{"compound": "Rb3CdNi2F9", "space_group": "P4/mmm", "method": "PBE+U", "atomic volume [Å³ per atom]": 15.6}